First-principles data

| compound | space group | case | theory | theoretical band gap [eV] |
|---|---|---|---|---|
| TaOsAgO6 | P312, no. 149 | +2% (0001) biaxial strain, out-of-plane dimension fixed | HSE06 | 0.0 |